First-principles data

| Formula | Space group | Method | Calculated band gap [eV] |
|---|---|---|---|
| Ca3Cu6Sn5 | Immm | r2SCAN | 0.00 |